{"compound": "Ba2CaB2O6", "space_group": "C2/m", "method": "PW91", "computed band gap [eV]": 4.22}
{"compound": "zinc-blende gallium arsenide (110) surface", "system": "12.2 Å thick", "method": "MS2", "remark": "doubtful: it includes the strain energy of another functional's geometry", "surface energy [J/m²]": 0.70, "observed": "surface energy = 0.73 J/m² (single crystal, (110) face, indentation bend fracture)"}
{"compound": "SnGe2C", "space_group": "R3m", "system": "Ga substituting for Ge (next to 3 Ge and 1 Sn), 1 in 14", "method": "GGA-PBEsol", "substitution energy [eV]": 0.04}
{"compound": "HfSn3S8", "space_group": "R-3m", "system": "Sb substituting for Sn, 1 in 6", "method": "r2SCAN meta-GGA", "lattice constant a [Å]": 7.401, "lattice constant c [Å]": 18.04, "mean distance from the doped site to its 6 nearest neighbours [Å]": 2.620, "change in volume per atom [%]": 0.498}
{"compound": "ordered Zr0.5Ti0.5GeSi", "space_group": "F222", "system": "neutral germanium on the titanium site, 36-atom supercell", "method": "GGA-PBE", "density of states within about 0.4 eV of the Fermi level [states/eV per atom]": 0.411}
{"compound": "ordered Ta2.5Nb1.5CN", "space_group": "Pm", "method": "MS2", "computed band gap [eV]": 0.00}
{"compound": "tetragonal rutile vanadium dioxide (001) surface", "system": "7.0 Å thick", "method": "GGA-PBEsol", "mean distance to the nearest neighbour [Å]": 1.820, "distance between the film's outermost nuclei [Å]": 5.595, "shortest distance between two atoms [Å]": 1.758}
{"compound": "manganese antimonide (MnSb)", "space_group": "P6_3/mmc", "system": "(11-20) surface, 8.0 Å thick", "method": "r2SCAN meta-GGA", "work function [eV]": 4.53}